HISS run on silicon monovacancy near the interface of Si₃N₄ with the (111) face of silicon, Si region, 1.7 Å from interface no. 1, 4 Si in the site's first coordination shell, εF at the Si valence band top, atoms exchanged with elemental Si (remark: one site in one model; the defect moves or rebonds away from this site; not checked against measurements) finished: ΔHf (q = +2) = 2.63 eV, ΔHf (q = +1) = 2.86 eV, ΔHf (q = 0) = 2.35 eV
DFT (LDA) run on polar orthorhombic (Pca21) HfO2 with La on 6.25% of the cation sites and Ta on 6.25% of the cation sites, (001) film at 0% biaxial strain, one quasi-random Hf28La2Ta2O64 cell, lowest unconstrained path found for polarization reversal in 32 formula units (remark: not checked against measurements) finished: polarization switching barrier = 39.0 meV per formula unit
r2SCAN+rVV10 run on Sc-doped antipolar orthorhombic Pbca HfO₂ with 6.25% Sc on the cation sites and 1.56% charge-compensating O vacancies on the O sites, epitaxially strained to the (111) plane of the polar phase at +1% biaxial strain, in its own lowest-energy orientation, single Hf₃₀Sc₂O₆₃ SQS finished: cell volume per cation = 33.44 Å3, σin-plane, mean (+ tensile, − compressive) = 5.2 GPa
HSE06-D3(BJ)//r2SCAN+rVV10 run on amorphous SiO2 with 2.1 OSiMe3 and 2.1 OH per nm², etch step (*O)3Si(OSi(CH3)3) + HF(g) + H2O(g) → (*O)2SiF(OSi(CH3)3) + *OH + H2O(g) (HF breaking the Si-O back bond, with H2O as the proton's relay), at the Si that starts bonded to O at 1.59, O at 1.61, O at 1.65 and O at 1.65 Å, whose 1.61 Å bond breaks, 1.45 nm² cell (remark: not checked against measurements; a better way to the gas may need less; one patch of a glass that a learned potential made; one site of one small amorphous model) finished: E_des of the gaseous product = 0.44 eV
B2GP-PLYP-D3(BJ)//ωB97X-D3(BJ) run on gas-phase DEA channel Fe(OAc)₃ + e⁻ → Fe(OAc)₂ + OAc⁻ (remark: not checked against measurements) finished: thermochemical threshold at 0 K = -0.40 eV
r2SCAN+rVV10 run on clean β-Si₃N₄(0001), etch step CF4(g) → CF2 (on 1 N) + 2 F (each on 1 Si), with the surface's Si-N formed (CF4 breaking its C-F bond), 1.50 nm^2 surface supercell (remark: the surface is metastable, as it has a lower form) finished: fluorine-carbon distance in the transition-state geometry, for the bond that breaks = 2.22 Å, lower-bound estimate of the imaginary harmonic frequency at the transition state = 83 cm-1
B2GP-PLYP-D3(BJ)//ωB97X-D3(BJ) run on gas-phase dissociative ionization e⁻ + Hf(OMe)4(NMe3) → Hf(OMe)3(NMe3) + OCH3⁺ (rearranged) + 2 e⁻ (remark: not checked against measurements) finished: thermochemical threshold at 0 K = 12.42 eV
r2SCAN with a full core hole run on underdense amorphous InGaZnO₄ of density 5.53 g/cm³, random O atom, no defects (remark: such values missed their lab check; a learned potential made the glass) finished: mean O K-edge absorption threshold energy over the 4 sites coordinated to 1 Ga and 3 Zn (defined at 0.25 Mb, 1 eV broadening, energy axis calibrated on the measured ZnO peak) = 532.17 eV, ⟨E_onset⟩ of the O K edge (mean of 5 sites coordinated to 2 In + 1 Ga + 1 Zn, σ_abs = 0.25 Mb, broadening 1 eV, aligned to exp. ZnO peak) = 532.10 eV, mean O K-edge absorption threshold energy over the 5 sites coordinated to 2 In and 2 Zn (defined at 0.25 Mb, 1 eV broadening, energy axis calibrated on the measured ZnO peak) = 531.70 eV, ⟨E_onset⟩ of the O K edge (mean of 4 sites coordinated to 4 In, σ_abs = 0.25 Mb, broadening 1 eV, aligned to exp. ZnO peak) = 531.72 eV, mean O K-edge absorption threshold energy over the 6 sites coordinated to 1 In and 2 Ga (defined at 0.25 Mb, 1 eV broadening, energy axis calibrated on the measured ZnO peak) = 532.42 eV
RPBE run on Cu diffusion along the Σ7 (321)[-111] symmetric tilt grain boundary in fcc Ir (remark: the same calculation in r2SCAN missed its lab check) finished: total activation energy for diffusion along [1̄11] = 2.41 eV, total activation energy for diffusion along [14̄5] = 2.47 eV, activation energy difference relative to bulk diffusion, along the easiest direction = -1.40 eV, segregation-corrected activation energy difference, Qgb + E_seg − Q_bulk (easiest direction) = -1.55 eV
HSE06 ΔSCF on r2SCAN geometries run on monoclinic ZrO2 (P21/c), Sr on Zr's site next to Ti on Zr's site, charge -2, atom: Sr with 7 O at 2.29 to 2.51 Å, part of the defect (remark: such values missed their lab check, which had only other elements) finished: Sr 3d core-level binding energy shift relative to substitutional Sr on the Zr site in charge state -2 = 0.36 eV
r2SCAN on r2SCAN+rVV10 geometries run on clean Cu(111), C atom (bonded to 3 H and C; one of 2 alike) of intact adsorbed Et2S, adsorbed at a surface density of 1.14 × 10¹⁴ per cm² (remark: the hole is probably overscreened in this small cell) finished: Q_Bader of C (final state, incl. core-hole charge) = -1.10 e, extra electrons in the adsorbate's Bader volumes with the core hole relative to the ground state (overestimate of charge transfer) = 0.47
r2SCAN+rVV10 run on TiO₂ in the amorphous state, reaction Ti-O + HBr → Ti-Br + H-O of one molecule with one Ti-O bond, attack on the Ti of one TiO5 unit, at a 2.08 Å bond selected for a low-lying TS and product, leaving O shared by 2 Ti at an angle of 143° (remark: this method missed its lab check on reaction energies; a learned potential made the glass; other bonds change too; the search is unsure in glasses with a metal; the molecule falls apart with no barrier; the attacked bond doesn't fully break) finished: reaction energy ΔE referenced to the isolated molecule and the bare glass, negative if favorable = -0.52 eV
DFT-r2SCAN run on nonpolar orthorhombic Pbcn polymorph of HfO₂ at cation fractions of 3.12% La and 3.12% P, cell and ions relaxed to zero stress, single Hf₃₀LaPO₆₄ SQS cell (remark: not checked against measurements) finished: min(apc, bpc, cpc) = 4.938 Å, second-longest pseudocubic lattice parameter = 5.228 Å, longest pseudocubic lattice constant = 5.749 Å
ωB97M-V//ωB97X-D3(BJ) run on gas-phase dissociation BMe3(thf)⁺ → BMe2(thf)⁺ + CH3, thf: tetrahydrofuran (remark: not checked against measurements) finished: ΔE of dissociation at 0 K = 0.06 eV
DFT-HSE06 run on tetragonal HfSiO₄ (hafnium silicate) (I4₁/amd), complex formed by a substitutional B impurity at the Si site and a Si-on-Hf antisite, charge 0, spin 1/2, about C1 symmetry, nucleus: O with 1 Si at 1.59 Å and 1 Hf at 2.00 Å, 2.12 Å from the atom with the most spin (remark: a lower, rearranged state exists) finished: isotropic ¹⁷O hyperfine constant A_iso = -80.5 MHz, ¹⁷O anisotropic hfi parameter (A∥ − a)/2 = -41.2 MHz, e²qQ/h for ¹⁷O = 3.76 MHz, EFG asymmetry parameter η = 0.72, spin density integrated over the atom's Voronoi cell = 0.239 electrons, Ns↑ − Ns↓ in the atom's PAW sphere = 0.011 electrons
LAK on r2SCAN geometries run on amorphous Ga2O3, O atom (bonded to 3 Ga; 3.86 Å from the defect) at interstitial H (charge +1; as a hydroxyl; nearest metals Ga at 2.3 Å, Ga at 2.4 Å, Ga at 2.4 Å, Ga at 2.5 Å and Ga at 2.9 Å) (remark: such values missed their lab check; a learned potential made the glass) finished: electric quadrupole coupling constant C_Q of the O-17 nucleus = 5.03 MHz
DFT-r2SCAN run on orthorhombic IrSi (iridium monosilicide) (Pnma), vacancy-assisted Al migration, Si-site species + V_Si pair, cell setting with b < a < c finished: Bader atomic charge of aluminum in the transition-state configuration = 2.20 e, μ(Al) at the transition state = 0 μ_B, relaxation volume at the saddle point = 0.3 Å3, shortest Al-Ir interatomic distance at the saddle point = 2.43 Å, shortest Al-Si interatomic distance at the saddle point = 2.43 Å
detailed balance with unit sticking on RPBE//rev-vdW-DF2 run on MoO₂I on the (111) surface of molybdenum (remark: the same calculation in rev-vdW-DF2 missed its lab check on binding energies; a pose with a barely broken bond is lower; some starts fell apart, so it may be short-lived) finished: log10 k_des(200 °C) in s⁻¹ = -37.6, log10 k_des(300 °C) in s⁻¹ = -27.7, log10 k_des(400 °C) in s⁻¹ = -20.8
LAK on r2SCAN geometries run on S-doped InGaZnO₄ (R3m, 1.56% of O sites, 7.7×10²⁰ cm⁻³), Ga and Zn in separate layers, periodic neutral dopants, site beside 1 Ga and 3 Zn, undoped r2SCAN lattice, site symmetry 3m, no SOC (remark: the same calculation in HSE06 missed its lab check; another form is close in energy, and other methods may prefer it) finished: calculated bandgap shift upon doping, measured between the host-like band edges = -0.115 eV
HISS run on near-interfacial V_O defect with one H atom added, a-HfO₂ on a-Al₂O₃, a-HfO₂ side of interface 1, d = 0.9 Å (remark: one site in one model; a metastable level in HSE06; the glass itself may hold the carrier; includes a wider rearrangement of the stack; the same calculation in HSE06 missed its lab check) finished: +1/0 CTL referenced to the VBM of amorphous HfO₂ = 5.61 eV
PBE0-D3(BJ)//ωB97X-D3(BJ) run on gas-phase protolysis Ru(CH2CHCH2)2(cod) + HCl → Ru(CH2CHCH2)(cod)Cl + CH3CHCH2, cod: 1,5-cyclooctadiene (remark: the same calculation in ωB97M-V missed its lab check on activation energies) finished: 298 K enthalpy of the transition structure for elementary step 2 of 2 on the singlet PES relative to infinitely separated reactants = 69.6 kJ mol⁻¹
ωB97M-V/SMD//B3LYP-D4 run on Hf-O bond-breaking step in wet etching of HfO₂ (modeled by the Hf(OH)F₂-OHf(OH)₃ cluster) by liquid water, hydrolysis pathway, in pure water, 3 extra water molecules treated explicitly (remark: this method missed its lab check; includes the metal's uptake of water; the metal may hold too few waters; forms with a further bridge, which can be much lower, were left out) finished: free energy of the pre-reaction complex with respect to the isolated reactants at 25 °C = -134.4 kJ mol⁻¹, relative Gibbs free energy of the Hf–O cleavage TS at 25 °C (separated reactants = 0) = -71.6 kJ mol⁻¹, G(product complex) − G(separated reactants) at 25 °C = -88.3 kJ mol⁻¹
r2SCAN+rVV10 on rev-vdW-DF2 geometries run on unfunctionalized ZrN(100), ordered monolayer of the thiol C10H5F17S (R-SH → RS* + ½ H2, R = 1H,1H,2H,2H-perfluorodecyl), coverage 2.73 molecules nm⁻², 2 per surface cell (remark: not checked against measurements) finished: ΔE_rxn per molecule (vs uncoated surface + gas, negative if favourable) = -2.97 eV, φ (uncoated substrate) = 2.29 eV
DFT-r2SCAN run on initially bare MgO(100), then modified (O replaced by 2 Cl: 0.7 per nm²), recoil ejection of Mg from the surface, kick along the outward normal to the Mg atom, which has 4 Mg-O and 1 Mg-Cl bonds to the surface and lies 2.45 Å below the highest atom, 1.41 nm² cell at 0 K (remark: not checked against measurements) finished: unrelaxed removal energy of neutral Mg (all atoms fixed) = 10.42 eV